DFT results

The reaction O-[C4H12NSi]* + WCl5 → O-WCl4* + [C4H12NSi]Cl at a full inhibitor layer of bis(dimethylamino)dimethylsilane (bound by SiMe2(NMe2)2 + H* → SiC4H12N* + C2H7N; 1.8 per nm²), less one molecule per cell, on amorphous Al₂O₃ surface with an OH density of 7.2 nm⁻² (1.11 nm² supercell) was studied in r2SCAN+rVV10 (remark: not checked against measurements; an unconfirmed saddle; one patch of a glass that a learned potential made; other bonds change too; the slab has a lower form), where its transition-state level, with the zero of energy at the separated reactants equals -0.96 eV and its reaction barrier from the adsorbed state equals 0.99 eV.
Within transition-state theory on rev-vdW-DF2//r2SCAN+rVV10, the reaction O-H* + HfCp2Cl2 → O-Hf(C5H5)2Cl* + HCl (HfCp2Cl2 = dichlorobis(cyclopentadienyl)hafnium) at a full inhibitor layer of butanethiol (bound by BuSH + OH* → C4H9S* + H2O; 3.3 per nm²), less one molecule per cell, on amorphous HfO₂ surface with an OH density of 6.7 nm⁻² (surface cell area 1.19 nm², p = 10 Pa) (remark: not checked against measurements; from a constrained structure, not a true saddle; one patch of a glass that a learned potential made; with estimated vibrations) is found to have a log10 of the net rate per site in s⁻¹ at 150 °C, for this reaction in the absence of competing ones of 2.9, a log10 of the net rate per site in s⁻¹ at 250 °C, for this reaction in the absence of competing ones of 2.6 and a log10 of the net rate per site in s⁻¹ at 350 °C, for this reaction in the absence of competing ones of 2.4.
Within HSE06, substitutional N on the O site adjacent to substitutional P on the Si site (NO–PSi) in α-quartz SiO₂ (P3₂21, #154) (charge -1, spin 1/2, about C1 symmetry, nucleus: O with 1 Si at 1.61 Å and 1 P at 1.65 Å, 1.65 Å from the atom with the most spin) (remark: this charge is never the stable one) is found to have a ¹⁷O A_iso of -47.0 MHz, an anisotropic part b of the ¹⁷O hyperfine interaction (A∥ = a_iso + 2b) of -2.10 MHz, a ¹⁷O quadrupole coupling constant of -7.44 MHz, an EFG asymmetry (Vxx − Vyy)/Vzz of 0.34, a Voronoi atomic spin population ρ of 0.018 electrons and a spin-up minus spin-down s occupation in the atom's PAW sphere of 0.005 electrons.
The reaction HfCl4 → HfCl3* + Cl* at a full inhibitor layer of HCOOH (bound by HCOOH → CHO2* + ½ H2; 7.6 per nm²), less one molecule per cell, on clean Ru(0001) surface (1.57 nm² supercell) was studied in optB88-vdW//r2SCAN+rVV10 (remark: not checked against measurements; the inhibitors move aside, over an unknown barrier), where its final-state energy with products adsorbed, relative to reactants at infinite separation equals -0.60 eV.
the (112) twin boundary in C54 TiSi2 (with a the shortest axis and c the longest) was studied in r2SCAN, where its radius of the largest interstitial hole, to the nearest nucleus equals 2.14 Å.
Within scalar-relativistic PBE0, an isolated neutral As–Au atom pair (lowest-energy state found, with respect to the isolated atoms) (remark: not checked against measurements) is found to have a pair interaction energy at an interatomic distance of 0.35 Å of 8953.0 eV, a pair interaction energy at an interatomic distance of 0.4 Å of 6151.4 eV, a pair interaction energy at an interatomic distance of 0.45 Å of 4344.6 eV, a pair interaction energy at an interatomic distance of 0.5 Å of 3102.9 eV, a pair interaction energy at an interatomic distance of 0.6 Å of 1628.3 eV and a pair interaction energy at an interatomic distance of 0.7 Å of 918.2 eV.
the BI₂ + F⁻ channel of DEA to gaseous BFI₂ was studied in PBE0-D3(BJ)//ωB97X-D3(BJ) (remark: not checked against measurements), where its minimum energy thermochemically required for the reaction at 0 K equals 3.50 eV.
Ir self-diffusion along the coincidence interface of Ir(111) with Ti(0001) (matched at 16:13 surface cells, rotated by 13.9°, Ti strained by 2.7% and 2.7%) was studied in RPBE (remark: the same calculation in r2SCAN missed its lab check; an idealized interface; metastable, as the host can rebuild around the defect; the interface's composition is only metastable; a lower structure of the clean boundary exists), where its Ir vacancy formation energy equals 1.06 eV and its formation energy of the Ir self-interstitial atom (SIA) equals -0.07 eV.
Within transition-state theory on rev-vdW-DF2//r2SCAN+rVV10, the reaction N-H* + Hf(OiPr)4 → N-Hf(OiPr)3* + iPrOH (Hf(OiPr)4 = tetraisopropoxohafnium) at a full inhibitor layer of acetylacetone (enol) (bound by Hacac + NH2* → C5H7O2* + NH3; 3.4 per nm²) on amorphous Si₃N₄ with 4.3 NH₂ and 4.3 NH per 100 Å² of surface (surface cell area 1.16 nm², p = 10 Pa) (remark: not checked against measurements; from a constrained structure, not a true saddle; its edge-sharing tetrahedra may be unusually reactive; one patch of a glass that a learned potential made; the slab has a lower form; with estimated vibrations) is found to have a log10 of the reactive uptake coefficient at 250 °C of -53.3.
A C atom (in C3H9Si; bonded to 3 H and Si; one of 3 alike) of the adsorbed product of the step O-H* + SiMe3(NMe2) → O-SiMe3* + HNMe2 on dimerized Si(100) (2×1) fully covered by OH/H pairs, one per dimer, with the OH groups in line along one side of the row (adsorbate coverage of 0.85 per nm²) was studied in PBEsol ΔSCF on r2SCAN+rVV10 geometries (remark: not checked against measurements; the product may have lower forms), where its C 1s BE shift referenced to C attached to 3 H and one Si in TMSDMA vapor equals -1.15 eV.
Within RPBE//rev-vdW-DF2, an adlayer of iPr-amd on Ni-terminated δ-Ni2Si(100) (axes b < a < c) (1.57 nm² cell, iPr-amd: N,N'-diisopropylacetamidinate) (remark: not checked against measurements; a forced packing, past saturation) is found to have a ΔEf per adsorbate at θ = 2.5 nm⁻² (ref. CH₄(g), NH₃(g), H₂(g)) of 10.47 eV.
Te on P's site in zinc-blende InP (F-43m) was studied in HSE06, where its r_min(Te–In), charge state q = +1 equals 2.81 Å and its Te dopant offset from the lattice site at q = +1 equals 0.01 Å.